At the ωB97X-D3(BJ) level, the gas-phase oxidative addition WCp2 + Cl2 → WCp2Cl2 shows a Hirshfeld charge on the W in the first reactant of 0.20 e, a Cl-Cl distance (reacting bond in the second reactant) of 1.98 Å, a Cl-Cl Mayer bond order (reacting bond in the second reactant) of 1.10 and a Hirshfeld charge on the Cl at the reaction site in the second reactant of 0 e.